{"formula": "Ir₆BiY₁₇O₃₆", "sg": "P1", "xc": "r2SCANh", "magnetic moment [μB per atom]": 0.00}
{"formula": "TmCu4Al8", "sg": "I4/mmm", "xc": "r²SCAN", "V/N [Å³ per atom]": 14.8}
{"formula": "AuCu₁₅P₁₆N₃₂", "sg": "I4̄", "xc": "r²SCAN", "V/N [Å³ per atom]": 9.7}
{"formula": "Mg8Al15RuO32", "sg": "R-3m", "xc": "r²SCAN", "remark": "the magnetic order is undecided", "maximum local magnetic moment [μ_B]": 0.65, "magnetic polarization J [T]": 0.02, "ferromagnetic stabilization energy relative to the lowest competing magnetic order [meV per magnetic atom]": 0.0}
{"formula": "PdK₂S₂", "sg": "Immm", "xc": "r²SCAN", "magnetic moment [μB per atom]": 0.00}
{"formula": "Na₂CoC₂O₆", "sg": "R3̄", "xc": "HSE06", "computed band-gap energy [eV]": 4.70}
{"formula": "grossite Al₄CaO₇", "xc": "r²SCAN", "magnetic moment [μB per atom]": 0.00}
{"formula": "(201)-oriented MgNa₂Br₄ surface", "sg": "Cmmm", "xc": "r2SCAN+rVV10", "CO adsorption energy with the functional used in this calculation [eV]": -0.397, "intramolecular bond distance in adsorbed CO [Å]": 1.125}
{"formula": "(110)-oriented Al₂BaTe₄ surface", "sg": "P4/nbm", "xc": "r2SCAN+rVV10", "specific surface energy [J/m2]": 0.44}
{"formula": "W5N6", "sg": "P63/mcm", "xc": "r²SCAN", "E_form [eV atom⁻¹]": -0.35}
{"formula": "Ni₃La₂Ge₅", "sg": "Ibam", "xc": "r²SCAN", "mean E_vac for a set of vacancies [eV]": 1.07}
{"formula": "Hf5NiSb3", "sg": "P63/mcm", "xc": "PBEsol", "V/N [Å³ per atom]": 19.5}
{"formula": "(010)-oriented Ga₁₃Nb₅ surface", "sg": "Cmmm", "case": "slab: large", "xc": "r²SCAN", "ΔE_F* (r2SCAN) [eV]": -0.922}
{"formula": "(321)-oriented Ga₇Ni₃ surface", "sg": "Im3̄m", "case": "no spin", "xc": "r²SCAN", "specific surface energy [J/m2]": 1.33}
{"formula": "Fe₂DySiC", "sg": "Cmcm", "xc": "r²SCAN", "shear elastic modulus [GPa]": 84, "Young modulus [GPa]": 211}
{"formula": "Cd4ZnS5", "sg": "R3m", "xc": "HSE06", "computed band-gap energy [eV]": 2.20}
{"formula": "ordered CdTe₀.₂₅Se₀.₇₅", "sg": "Pmm2", "case": "Cu atom occupying a Cd lattice site (CuCd)", "xc": "the study of a defect (r2SCAN+rVV10, along one configuration coordinate)", "full width at half height of the defect luminescence band at 300 K [eV]": 0.20}
{"formula": "antiperovskite CdNi₃N", "xc": "r²SCAN", "E_form [eV atom⁻¹]": -0.10}
{"formula": "(010)-oriented Ti₅HfN₅ surface", "sg": "C2/m", "xc": "BEEF-vdW, on RPBE's structures", "H adsorption energy (BEEF-vdW) [eV]": -0.57}
{"formula": "Zr2TaSi2", "sg": "P4/mbm", "xc": "r²SCAN", "V/N [Å³ per atom]": 17.6}
{"formula": "ReGaCa₂O₆", "sg": "P2₁/c", "xc": "r²SCAN", "V/N [Å³ per atom]": 11.3}
{"formula": "(211)-oriented Au₇Rh surface", "sg": "Fm3̄m", "xc": "r2SCAN+rVV10", "specific surface energy [J/m2]": 1.53}
{"formula": "Ba2SrTi2O7", "sg": "I4mm", "xc": "r2SCAN+rVV10", "V/N [Å³ per atom]": 13.7}
{"formula": "Fe₅Si₃", "sg": "P6₃/mcm", "xc": "r2SCAN+rVV10", "D_calc [g/cm³]": 6.66, "signed distance to the hull of all other phases (positive above) [meV atom⁻¹]": 9, "cohesive energy of the solid [eV atom⁻¹]": 5.14, "DOS at the Fermi level [per eV per atom]": 0.56, "experimental value": "density = 6.55 g/cm³ (hexagonal)"}
{"formula": "HfNiTe₂", "sg": "Cmce", "xc": "r2SCAN+rVV10", "D_calc [g/cm³]": 8.39, "signed distance to the hull of all other phases (positive above) [meV atom⁻¹]": 77, "cohesive energy of the solid [eV atom⁻¹]": 4.88, "DOS at the Fermi level [per eV per atom]": 0.17}
{"formula": "AgHoTeS", "sg": "P3m1", "xc": "HSE06", "remark": "4f levels left out", "computed Eg^dir [eV]": 2.72}
{"formula": "Ba2Pd3", "sg": "Cmce", "case": "(021) surface", "xc": "r²SCAN", "work function Φ [eV]": 1.95}
{"formula": "Ga₂GeO₅", "sg": "Pnnm", "xc": "G0W0 from r2SCAN", "one-shot GW band gap [eV]": 5.40}
{"formula": "Mn₁₅CdO₄F₂₄", "sg": "Cm", "xc": "r2SCAN+U", "E_form [eV atom⁻¹]": -2.74}
{"formula": "Cr₄GaTe₈", "sg": "F4̄3m", "xc": "r²SCAN", "V/N [Å³ per atom]": 27.8}
{"formula": "Hf₃BN₂", "sg": "Immm", "case": "interstitial Li atom (Liᵢ)", "xc": "r²SCAN", "binding energy of a single interstitial Li atom [eV]": -3.79, "intercalation voltage for one added Li atom [V]": -3.79, "relaxation volume of one Li interstitial [Å3]": 8.6, "change in total cell magnetisation on addition of one lithium atom [μ_B]": 0.00}
{"formula": "TaScGe", "sg": "I4/mmm", "xc": "r2SCAN+rVV10", "shear elastic modulus [GPa]": 48, "Young modulus [GPa]": 127}